Crystal & Symmetry & Theory & Magnetisation μ$_{0M}$ [T] \\
\hline
tetragonal strontium copper tungstate & I4/mmm, tetragonal & r2SCAN & 0.094 \\